Computed values

According to r²SCAN+rVV10, TlGaSeTe [P6₃mc, No. 186] (remark: doubtful) has a density of states within about 0.2 eV of the Fermi energy of 0.067 states/eV per atom.
According to mBJ, In₂GaAlO₆ [R3, No. 146] has a calculated largest spacing between adjacent energy levels near the Fermi level of 3.758 eV and a calculated highest occupied to lowest unoccupied eigenvalue gap of 3.758 eV.